Calculated properties

crystal	symmetry	case	method	remark	result
single O vacancy in the near-interface region of an amorphous SiO2/(-201)-oriented β-Ga2O3 structure	-	0.9 Å into the β-Ga2O3 from interface 2, at a site bonded to 3 Ga, Fermi level at the VBM of β-Ga2O3, against O2 molecules	HISS	one site in one model; not checked against measurements	ΔHf (q = +1) 1.99 eV; ΔHf (q = 0) 4.58 eV
H-terminated Si(100)-(2×1) (one H per dimer atom)	-	one impact of a neutral 50 eV Ar atom, incident at 55° from the normal, on a line that passes 1.74 Å from H 1.4 Å above the top and 0.54 Å from H 1.4 Å above the top, slab at 0 K, at the moment of the greatest force on the projectile	PBEsol on r²SCAN geometries	not checked against measurements; one trajectory, not a mean	E_pot − E_pot(slab at rest, projectile at ∞) 10.55 eV
near-interfacial O_i defect in an a-HfO2/a-In3GaZn2O8 stack	-	0.8 Å into the amorphous HfO2 from interface 2, bonded to 3 Hf + 1 Zn at charge 0, bonded to 3 Hf + 1 Zn at charge -2, Fermi level at the VBM of amorphous In3GaZn2O8, against O2 molecules	HISS	one site in one model; not checked against measurements	ΔHf (q = 0) 0.81 eV; ΔHf (q = -1) 3.66 eV; ΔHf (q = -2) 5.66 eV
amorphous gallium zinc oxide with an atomic Ga:Zn ratio of 2:1	-	Ga atom (neighbours O at 1.89, 1.95, 1.95 and 2.03 Å; H at 1.62 Å; nearest metal Ga at 2.76 Å; 1.62 Å from the defect) at an O vacancy holding two H (charge 0; as two H on metals; the missing O was bonded to 2 Ga and 2 Zn; nearest metals Ga at 2.2 Å, Ga at 2.4 Å, Zn at 2.5 Å, Zn at 2.6 Å and Ga at 3.6 Å)	r2SCAN	not checked against measurements; a learned potential made the glass; with the core hole its sign may differ	Ga 1s binding energy shift in the initial-state approximation, relative to the Ga mean in the pristine film -0.41 eV; Ga 1s binding energy shift in the initial-state approximation, relative to the same atom without the defect -0.01 eV
initially clean Rh(100) after adsorption of 3.5 N atoms per nm²	-	1.15 nm² surface cell	RPBE//r²SCAN+rVV10	r2SCAN+rVV10 missed its lab check on level shifts	work function (WF) 5.08 eV; work function change relative to the unmodified surface 0.16 eV
amorphous indium zinc oxide with an atomic In:Zn ratio of 5:1	-	O atom (bonded to 3 In and 1 Zn; 3.98 Å from the defect) (the higher in coupling of 2 such) at interstitial H (charge +1; as a hydroxyl; nearest metals In at 2.6 Å, In at 2.7 Å, In at 2.7 Å, In at 2.8 Å and In at 2.8 Å)	HSE06 on r²SCAN geometries	such values missed their lab check; a learned potential made the glass	¹⁷O quadrupolar coupling constant C_Q 4.33 MHz
gaseous Co(CO)2(NO)(NCMe)	-	name: (acetonitrile)dicarbonyl(nitrosyl)cobalt	ωB97M-V//ωB97X-D3(BJ)	not checked against measurements; spin-contaminated; the ion may have a lower form	adiabatic electron affinity (AEA) with the anion as a loose complex of fragments 1.13 eV
I* on Ru(0001) with 11.8 pre-adsorbed F* per nm²	-	surface cell area 1.02 nm²	rev-vdW-DF2	-	q_ads (Bader) 0.17 e; adsorbate-induced work function change -0.32 eV; largest harmonic frequency of the adsorbed species 148 cm^-1
the reaction Zr(MeCp)* → Zr(cyclo[C(CH3)CHCCHCH])* + H* on Al-terminated D023-ZrAl3(110)	-	-	harmonic transition-state theory on RPBE//rev-vdW-DF2	-	log10(k1/s⁻¹), forward step, T = 200 °C -6.2; log10(k1/s⁻¹), forward step, T = 300 °C -2.9; log10(k1/s⁻¹), forward step, T = 400 °C -0.6; log10 of the reverse rate constant in s⁻¹ at 300 °C, per site at unit coverages 2.7
melt-quenched amorphous InGaZnO4 (quench rate 3 K/ps)	-	Zn atom (bonded to 4 O; to 5 O without the defect; 2.37 Å from the defect) at an O vacancy holding one H (charge -1; as H on metal; the missing O was bonded to 2 In and 2 Zn; nearest metals In at 1.7 Å, Zn at 1.9 Å, In at 2.1 Å, Zn at 2.4 Å and Ga at 3.4 Å)	r2SCAN	such values missed their lab check; a learned potential made the glass; it may ionize in a larger cell; metals trap two of the electrons, and in HSE06 such forms are almost never as stable as charge +1	⁶⁷Zn quadrupole coupling C_Q (eQV_zz/h) 24.2 MHz; asymmetry parameter η of the electric field gradient tensor 0.61
substitutional F on the O site in the TiN(001)/m-HfO2(010)/TiN(001) MIM stack, O-rich by 7.5 per nm²	-	4.5 angstrom from the electrode's outer atomic plane at interface no. 1, inside monoclinic HfO2, bonding partners 3 Hf, 9.4×10¹³ per square centimetre	LAK	one site in one model	Bader electron transfer from the defect to the electrode 0.39; net Bader charge of the F atom -0.82 e
O dangling bond singly backed by Si near the interface of SiO2 on Si0.75Ge0.25(110) coherently strained to Si	-	5.7 Å into the amorphous SiO2 from interface 1, total charge 0, reaction: O-H + H′2 → O-H′ + HH′	r2SCAN	one path at one site in one model; only H's modes are counted; the same calculation in HSE06 missed its lab check	zero-point energy contribution to the forward reaction barrier for hydrogen (¹H) -0.046 eV; zero-point energy correction to the forward activation energy, with deuterium -0.032 eV; ΔE_ZPE,rev (H) -0.046 eV; zero-point contribution to the barrier of the back reaction with deuterium -0.033 eV; ΔE_ZPE (reaction, H) 0.000 eV; ZPE correction to ΔE_rxn with D in place of H 0.000 eV
monoclinic HfO2	-	In–Ti complex (InHf–TiHf), global-minimum configuration found for each charge state	r2SCAN	the pair may not be bound; the supercell may bias an open shell's anisotropy; not checked against measurements	algebraically smallest eigenvalue of Pij, the elastic dipole tensor, in the -3 charge state with EF at the valence-band edge (positive if the crystal expands) 4.3 eV; second-largest principal value of the elastic dipole tensor Pij at q = -3 with the Fermi level at the valence band edge (positive sign for expansion) 6.4 eV; largest elastic dipole eigenvalue at charge -3, Fermi energy at the valence-band maximum (positive if the lattice expands) 18.6 eV
amorphous In-Ga oxide (In:Ga = 3:1)	-	O atom (bonded to 2 In and 1 Ga; 3.40 Å from the defect) at an O vacancy (charge 0; the missing O was bonded to 2 In and 1 Ga; nearest metals In at 1.6 Å, Ga at 1.6 Å, In at 2.3 Å, In at 3.2 Å and Ga at 3.5 Å)	r2SCAN	not checked against measurements; a learned potential made the glass; with the core hole its sign may differ	O 1s binding energy shift in the initial-state approximation, relative to the O mean in the pristine film 0.13 eV; O 1s binding energy shift in the initial-state approximation, relative to the same atom without the defect 0.07 eV
gaseous AlMe2(iBu)	-	name: isobutyldimethylaluminium	binary-encounter-Bethe (BEB) theory on G0W0 levels//ωB97X-D3(BJ)	this method missed its lab check	maximum total EI cross section 22.0 Å²
reaction Zr(MeCp)2(CH3)* → Zr(MeCp)2* + CH3* on Si-terminated ZrSi2(021) (axes c < a < b)	-	-	r²SCAN+rVV10//rev-vdW-DF2	the same calculation in rev-vdW-DF2 missed its lab check; the barrier may be too low, as DFT didn't follow the whole path	activation barrier relative to the adsorbed reactant 0.57 eV
monoclinic Ga2O3	-	Pd on the Ga site (PdGa), charge 0, spin 1/2, on the Ga site with 6 O at a mean 2.00 Å, about C1 symmetry, nucleus: O with 3 Ga at 1.85 to 2.02 Å and 1 Pd at 2.23 Å, 2.23 Å from the atom with the most spin	r²SCAN on HSE06 geometries	in a test radical the isotropic part was over 25% off the all-electron value	¹⁷O isotropic hyperfine coupling constant -78.4 MHz; A_dip(¹⁷O) (A∥ = A_iso + 2A_dip) -20.6 MHz
Ir atom inserted into amorphous Sc2O3	-	charge q = -1, EF − E_VBM = Eg/2, mean of the per-cell minimum-energy sites	HSE06 on r²SCAN geometries	not checked against measurements; a learned potential made the glass	insertion energy relative to an isolated Ir atom -2.31 eV
amorphous silicon nitride with excess silicon and 13 at.% incorporated H (SiN:H, simulated as Si52N56H16)	-	reaction Si-N + HBr → Si-Br + H-N of one molecule with one Si-N bond, at one 1.73 Å bond picked as typical, with the attacked Si bonded to 1 H and 3 N, and the leaving N to 1 H and 2 Si at angles of 107° and 149° to the bond, before the molecule comes	r²SCAN+rVV10	the glass is a bond-switching model	Bader effective charge of the Si being attacked 3.01 e; net Bader charge on the departing N -1.95 e
rutile SnO2	-	N–N complex (NO–NO), charge +2, spin 1, about C1 symmetry, nucleus: Sn with 6 O at 2.04 to 2.07 Å, 4.58 Å from the atom with the most spin	HSE06	-	atomic spin population (Voronoi partitioning) 0.000 electrons; integrated s spin density inside the atomic PAW sphere -0.001 electrons; p contribution to the site's PAW-sphere spin magnetisation -0.001 electrons
adsorbed Si2H6 reacting with adsorbed Cl to give adsorbed SiH3SiH2 plus adsorbed HCl on the Si-terminated (10-12) surface of TaSi2 precovered with 9.2 Cl per nm²	-	surface cell area 1.53 nm²	optB88-vdW//rev-vdW-DF2	not checked against measurements; the surface itself rearranges; the layer rearranges into a lower form than its reference; it may split as it lands; the layer rearranges into a higher form than its reference, and a lower one may exist; an adsorbed state may be short-lived; the layer has a lower arrangement that the search missed; may include a further rebuilding of the surface; the layer is metastable	reaction energy at infinite separation of the adsorbed species 0.86 eV
Ta2AlC	P63/mmc	interstitial N, most stable site, N next to 3 Al and 2 Ta	r2SCAN	-	closest N-Al contact 1.93 Å; closest N-Ta contact 2.12 Å; distance between the N atom and the closest Al site of the perfect lattice 1.78 Å
t-phase ZrO2 (P42/nmc) with 12.5% Al (cation-site basis) and 3.12% compensating O vacancies (O-site basis)	-	coherent with the (001) plane of the polar phase at 0% biaxial strain, in its own most stable orientation, one SQS supercell (Zr28Al4O62)	r²SCAN+rVV10	this method missed its lab check; the tetragonal cell is distorted, and is tetragonal only on average	mean static dielectric constant at fixed strain 27.5; strain-clamped static relative permittivity normal to the film, fourfold axis perpendicular to the film normal 31.2; smallest principal static relative permittivity, strain-clamped 21.4; intermediate principal value of the clamped static dielectric tensor 28.4; greatest principal value of the static relative permittivity tensor at zero strain change 32.6
a shorted capacitor of polar (Pca21) HfO2 (001) between Mo(110) electrodes	-	8 cation planes thick, bcc Mo strained to fit the film, abrupt single-domain model, polarization counted from cubic fluorite, with 1/2 H added for each outermost cation at its top interface, at the top electrode	LDA on r²SCAN+rVV10 geometries	the same calculation in r2SCAN+rVV10 missed its lab check; includes any change in the interface's bonding	change in the interfacial barrier EC − EF on ferroelectric switching (P away from minus toward the electrode) -0.42 eV